V5Ge3 (P63/mcm), -1.5% biaxial strain in the (0001) plane by DFT (r2SCAN) (remark: doubtful) => a-axis lattice constant 7.154 Å, lattice constant c 4.966 Å, mass per unit volume 7.131 g cm⁻³, average distance from each atom to its closest neighbor 2.458 Å, minimum distance from Ge to its nearest neighbors 2.450 Å, first-shell Ge bond distance (max.) 2.935 Å [experimental value: unstrained V5Ge3 (Mn5Si3 type, P63/mcm): a = 7.29 Å]
YCo2Al2 (I4/mmm) by DFT (r2SCAN) => ΔHf -0.3 eV per atom